DFT results

gallium aluminum antimonide (GaAl3Sb4) (R3m), (11-20) surface, 10.9 Å slab by r2SCAN+D3(BJ) -> electron affinity 4.3 eV
CsLaAsCl (R3m), substitutional Br on the Cl site (BrCl), 1 in every 7 substituted by DFT (PBE) -> theoretical largest eigenvalue gap in the neighborhood of the Fermi level 1.585 eV, theoretical HOMO-LUMO energy gap ΔEHL 1.585 eV
PbSnSTe (R3m) by GLLB-SC -> hole effective mass (harmonic mean over directions) 0.150 m_e
delafossite LaCuO2 (R-3m), (11-20) surface, 5.7 Å slab by DFT (r2SCAN) -> electron affinity 1.4 eV
Cu2NiSn intermetallic (Pmn2_1), (100) surface, 4.3 Å slab by MACE-MPA-0 (machine-learned potential) -> surface formation energy 0.9 J m-2
MnP-type NiSi (Pnma), (001) surface, 5.6 Å film by DFT (PBEsol) -> DOS within ~0.2 eV of EF 0.635 states/eV per atom
TiRuRhAl intermetallic (P4mm) by DFT (PBEsol) (remark: doubtful: differences from other cells or methods may come from unequal k-meshes, smearings or other settings) -> isotropic shear modulus μ (Hill approximation) 108.4 GPa, Hill-averaged Young's modulus 279.4 GPa, stiffness matrix element C11 349.5 GPa, stiffness matrix element C12 176.4 GPa, stiffness matrix element C13 134.0 GPa, stiffness matrix element C33 401.3 GPa
4H-SnS2, 2D sheet, layer count 1 by HSE06@PBE -> electron affinity 4.9 eV; vs experiment: SnS2 (P-3m1): electron affinity = 4.24 eV
Mo3CrN4 (P-3m1), In substituting for Cr, 1 in 4 by HSEsol -> M_tot per cell 6.582 Bohr magnetons, highest spin magnetic moment among all atomic sites 2.206 Bohr magnetons
hafnium niobium nitride (Hf2NbN3) (Immm), (001) surface, 19.0 Å slab by DFT (PBEsol) -> surface formation energy 3.0 J m-2
Zn4Se3S (P-43m) by SevenNet-l3i5 (machine-learned potential) -> volume per atom 23 Å³ per atom
NaMoO2 (R-3m), (11-20) surface, 7.1 Å film by DFT (PBEsol) -> mean NN distance 2.105 angstrom, film thickness measured between the outermost atomic centers 6.399 angstrom, shortest interatomic contact 1.978 angstrom